{"compound": "CuPt", "space_group": "P4/mmm", "system": "(110) surface plane, 7.8 Å film", "method": "PBE", "remark": "doubtful", "electronic density of states near the Fermi level (within about 0.2 eV) [states/eV per atom]": 0.829}
{"compound": "L1₀-ordered AuAg", "system": "(110) surface plane, 6.2 Å film", "method": "PW91", "electronic density of states near the Fermi level (within about 0.2 eV) [states/eV per atom]": 0.367}
{"compound": "AlB2-type niobium diboride", "space_group": "P6/mmm", "system": "(10-11) surface plane, 16.6 Å film", "method": "LDA", "electronic density of states near the Fermi level (within about 0.2 eV) [states/eV per atom]": 0.282}
{"compound": "AgCuPdSn", "space_group": "Pmn21", "system": "(100) surface, 9.0 Å film", "method": "MS2", "electronic density of states near the Fermi level (within about 0.2 eV) [states/eV per atom]": 0.378}
{"compound": "elemental silver (Ag)", "space_group": "R-3m", "system": "(0001) surface plane, 14.6 Å film", "method": "r²SCAN", "electronic density of states near the Fermi level (within about 0.2 eV) [states/eV per atom]": 0.287}
{"compound": "ZrTiSi2", "space_group": "Pmn21", "system": "(010) surface, 6.8 Å film", "method": "PW91", "electronic density of states near the Fermi level (within about 0.2 eV) [states/eV per atom]": 0.574}
{"compound": "AuCuCd2Pb2", "space_group": "F222", "system": "(110) surface, 7.1 Å film", "method": "PBE", "remark": "doubtful", "electronic density of states near the Fermi level (within about 0.2 eV) [states/eV per atom]": 0.418}
{"compound": "TiIrSi₂", "space_group": "Pmc2₁", "system": "(010) surface plane, 14.0 Å film", "method": "r2SCAN+rVV10", "electronic density of states near the Fermi level (within about 0.2 eV) [states/eV per atom]": 0.571}
{"compound": "Ni₂Cu₃", "space_group": "C2/m", "method": "r2SCAN+rVV10", "remark": "doubtful", "electronic density of states near the Fermi level (within about 0.2 eV) [states/eV per atom]": 0.701}
{"compound": "iron diantimonide (FeSb₂)", "space_group": "Pnnm", "system": "(001) surface plane, 7.8 Å film", "method": "PW91", "remark": "doubtful", "electronic density of states near the Fermi level (within about 0.2 eV) [states/eV per atom]": 0.865}
{"compound": "Zr₂PtCu", "system": "(110) film, about 9 Å thick, with Ag for the outermost Cu", "method": "PBEsol", "electronic density of states near the Fermi level (within about 0.2 eV) [states/eV per atom]": 0.912}
{"compound": "NbMoN₂", "space_group": "P-6m2", "system": "(11-20) surface plane, 8.8 Å film", "method": "PBE+D2", "electronic density of states near the Fermi level (within about 0.2 eV) [states/eV per atom]": 0.395}
{"compound": "magnesia (MgO)", "system": "(001) film, about 8 Å thick, with Se for the outermost O", "method": "LDA", "electronic density of states near the Fermi level (within about 0.2 eV) [states/eV per atom]": 0.337}
{"compound": "In2PSb", "space_group": "R3m", "method": "PBE", "remark": "doubtful", "electronic density of states near the Fermi level (within about 0.2 eV) [states/eV per atom]": 0.046}
{"compound": "PdPtSi₂", "space_group": "Pmn2₁", "system": "(100) surface plane, 7.2 Å film", "method": "revPBE", "electronic density of states near the Fermi level (within about 0.2 eV) [states/eV per atom]": 0.405}
{"compound": "Nb4As3P", "space_group": "Cm", "system": "(010) surface, 8.5 Å film", "method": "r²SCAN", "electronic density of states near the Fermi level (within about 0.2 eV) [states/eV per atom]": 0.602}
{"compound": "ε-Cu3Sn", "space_group": "Pmmn", "system": "(100) surface, 8.4 Å film", "method": "PBE+D3", "electronic density of states near the Fermi level (within about 0.2 eV) [states/eV per atom]": 0.315}
{"compound": "PdNiSi₂", "space_group": "P2₁", "system": "(100) surface plane, 13.4 Å film", "method": "PBE", "electronic density of states near the Fermi level (within about 0.2 eV) [states/eV per atom]": 0.395}
{"compound": "VWCN", "space_group": "R3m", "system": "(11-20) surface plane, 6.1 Å film", "method": "r²SCAN", "electronic density of states near the Fermi level (within about 0.2 eV) [states/eV per atom]": 0.428}
{"compound": "TaNbRu₂", "space_group": "P4/mmm", "system": "(110) surface plane, 8.7 Å film", "method": "PBE", "electronic density of states near the Fermi level (within about 0.2 eV) [states/eV per atom]": 1.015}
{"compound": "L10 NiFe", "space_group": "P4/mmm", "system": "(110) surface plane, 3.5 Å film", "method": "PBEsol", "electronic density of states near the Fermi level (within about 0.2 eV) [states/eV per atom]": 0.987, "electron spin polarization in an energy window around E_F [%]": -65.17, "largest single-site spin moment (m_max) [Bohr magnetons]": 2.835}
{"compound": "WMoVS₆", "space_group": "Cm", "system": "sheet, 1 layer", "method": "LDA", "electronic density of states near the Fermi level (within about 0.2 eV) [states/eV per atom]": 0.411}
{"compound": "Mn₃Sn", "space_group": "P6₃/mmc", "system": "(0001) surface plane, 6.4 Å film", "method": "PBE", "electronic density of states near the Fermi level (within about 0.2 eV) [states/eV per atom]": 1.196, "electron spin polarization in an energy window around E_F [%]": -10.47, "largest single-site spin moment (m_max) [Bohr magnetons]": 2.621}
{"compound": "ZrWC₂", "space_group": "P-6m2", "system": "(11-20) surface plane, 6.2 Å film", "method": "r2SCAN+SOC", "electronic density of states near the Fermi level (within about 0.2 eV) [states/eV per atom]": 0.524}
{"compound": "europium hexaboride (EuB₆)", "space_group": "Pm-3m", "method": "PBE+D3(BJ)+U", "remark": "doubtful", "electronic density of states near the Fermi level (within about 0.2 eV) [states/eV per atom]": 0.069, "electron spin polarization in an energy window around E_F [%]": 56.60}
{"compound": "SrAlSi", "space_group": "P-6m2", "method": "r²SCAN", "electronic density of states near the Fermi level (within about 0.2 eV) [states/eV per atom]": 0.387, "mean carrier speed at the Fermi energy [10⁵ m/s]": 6.009}
{"compound": "ThCo₂Sn₂", "space_group": "P4/nmm", "system": "(100) surface plane, 6.6 Å film", "method": "PBEsol", "electronic density of states near the Fermi level (within about 0.2 eV) [states/eV per atom]": 1.088, "electron spin polarization in an energy window around E_F [%]": -4.56, "largest single-site spin moment (m_max) [Bohr magnetons]": 0.572}
{"compound": "PtNiGe", "space_group": "I-4m2", "system": "(100) surface plane, 7.7 Å film", "method": "PBEsol", "electronic density of states near the Fermi level (within about 0.2 eV) [states/eV per atom]": 0.736}
{"compound": "orthorhombic nickel germanide", "space_group": "Pnma", "system": "(100) surface plane, 5.3 Å film", "method": "LDA", "electronic density of states near the Fermi level (within about 0.2 eV) [states/eV per atom]": 0.526}
{"compound": "MnP-type PtGe", "space_group": "Pnma", "system": "(100) surface, 5.8 Å film", "method": "PBE", "electronic density of states near the Fermi level (within about 0.2 eV) [states/eV per atom]": 0.585}
{"compound": "ZrTiSe₄", "space_group": "P2/m", "system": "sheet, 4 layers", "method": "PBE+D3(BJ)", "remark": "doubtful", "electronic density of states near the Fermi level (within about 0.2 eV) [states/eV per atom]": 0.189}
{"compound": "In₃AuSn", "space_group": "Cm", "system": "(010) surface plane, 3.5 Å film", "method": "PBEsol", "electronic density of states near the Fermi level (within about 0.2 eV) [states/eV per atom]": 0.739}